Calculated properties

- Y<sub>7</sub>Bi<sub>3</sub>O<sub>10</sub>Cl<sub>10</sub> (space group Pm), (001) face: r²SCAN surface energy σ 0.09 J/m^2
- Co5Ga4As2 (space group R-3m), (0001) surface: r²SCAN surface energy σ 0.06 J/m^2
- Re<sub>3</sub>As<sub>7</sub> (space group Im-3m), (110) face: r2SCAN+rVV10 surface energy σ 1.23 J/m^2
- LiTi2TaN4 (space group Pmma), (010) surface: r²SCAN surface energy σ 1.38 J/m^2
- BaSr<sub>5</sub>Al<sub>20</sub>Si<sub>4</sub> (space group P4/mmm), (001) face: r²SCAN surface energy σ 0.53 J/m^2
- Sc6InGa (space group P-6m2), (10-10) surface: r²SCAN surface energy σ 1.27 J/m^2
- Mg<sub>3</sub>Zn<sub>8</sub>SiTe<sub>12</sub> (space group P1), (13-3) face: r²SCAN surface energy σ 0.29 J/m^2
- KCu<sub>2</sub>BS<sub>3</sub> (space group Pnma), (021) face: r2SCAN+rVV10 (remark: perhaps lowered by a distortion) surface energy σ 0.40 J/m^2
- CdSb<sub>2</sub> (space group I4<sub>1</sub>22), (211) face: r2SCAN+rVV10 surface energy σ 0.49 J/m^2
- ThAg<sub>35</sub> (space group P-6m2), (20-21) face: r²SCAN surface energy σ 0.95 J/m^2
- Nb<sub>2</sub>CoOsSn<sub>2</sub> (space group I-42d), (114) face: r²SCAN surface energy σ 2.02 J/m^2
- MgInGaS4 (space group P4122), (210) surface: r2SCAN+rVV10 surface energy σ 0.68 J/m^2
- MoB<sub>2</sub>O<sub>6</sub> (space group Pbcm), (100) face: r2SCAN+U+rVV10 surface energy σ 0.27 J/m^2
- ReSiB (space group I4mm), (101) face: r²SCAN surface energy σ 2.45 J/m^2
- TlPbIn<sub>9</sub>Hf<sub>3</sub>(BO<sub>3</sub>)<sub>14</sub> (space group R3), (0001) face: r²SCAN surface energy σ 0.17 J/m^2
- Cu4ScSe4 (space group P-3m1), (10-10) surface: r²SCAN surface energy σ 0.25 J/m^2
- AgInGeS4(120) (space group Pna2_1, orthorhombic): r²SCAN (remark: perhaps lowered by a distortion) surface energy σ 0.36 J/m^2
- SrCa<sub>2</sub>Sn<sub>3</sub>Te<sub>6</sub> (space group P-3m1), (01-14) face: r2SCAN+rVV10 surface energy σ 0.39 J/m^2
- Hg<sub>2</sub>SnGeAs<sub>4</sub> (space group I-4), (101) face: r2SCAN+rVV10 surface energy σ 0.62 J/m^2
- Ti2TcPd5 (space group Pmmm), (010) surface: r²SCAN surface energy σ 2.09 J/m^2
- Zr19Te20 (space group Pm), (100) surface: r²SCAN surface energy σ 0.98 J/m^2
- Li<sub>2</sub>As<sub>7</sub>Te<sub>12</sub> (space group Cm), (001) face: r²SCAN surface energy σ 0.06 J/m^2
- Ni3Ga2Ge (space group P63/mmc), (20-21) surface, no spin: r²SCAN surface energy σ 1.69 J/m^2
- Nd<sub>7</sub>ThRu<sub>8</sub>O<sub>24</sub> (space group Pm), (20-1) face: r²SCAN surface energy σ 1.50 J/m^2
- Ni2PtRhO8 (space group P2/m), (10-1) surface: r²SCAN surface energy σ 0.74 J/m^2
- β-BiF<sub>3</sub>, (010) face: r²SCAN surface energy σ 0.53 J/m^2
- Fe<sub>3</sub>GaB (space group C2/m), (001) face: r²SCAN surface energy σ 1.07 J/m^2
- La<sub>2</sub>ON (space group R-3m), (10-17) face: r²SCAN surface energy σ 0.94 J/m^2
- CaSnTe<sub>2</sub> (space group I4<sub>1</sub>/amd), (105) face: r2SCAN+rVV10 surface energy σ 0.48 J/m^2
- Y<sub>2</sub>Zn<sub>3</sub> (space group Cmcm), (010) face: r²SCAN surface energy σ 0.92 J/m^2
- Ni<sub>2</sub>IrGa<sub>3</sub> (space group Cmmm), (021) face, spin-paired calculation: r²SCAN surface energy σ 1.73 J/m^2
- KB2C4N (space group P1), (001) surface: r2SCAN+rVV10 (remark: may be polar) surface energy σ 0.55 J/m^2